When MnFe5Co6 (space group Immm) is calculated with r2SCAN, the principal component of the electric field gradient at the manganese site is -0.06 ×10²¹ V/m², the electric field gradient asymmetry η at the manganese nucleus is 0.43, the Mn NQCC (absolute value) is 0.468 MHz and the highest nuclear quadrupole resonance frequency of manganese is 0.136 MHz.

When Ca8As5At (space group I-4, tetragonal) is calculated with r2SCAN+rVV10, the ΔE_hull is 13 meV/atom, the volumetric mass density is 4.07 g/cm3 and the spin-orbit-corrected formation energy per atom is -1.399 eV/atom.